Calculated properties

Crystal	Symmetry	Theory	Result
trigonal VSnGe (vanadium tin germanide)	P3212	PET-OMat-S (machine-learned potential)	volume 17 Å³ per atom
orthorhombic Hf2TiN (hafnium titanium nitride)	Immm	r²SCAN+D3(BJ)-ATM	formation energy -1.0 eV per atom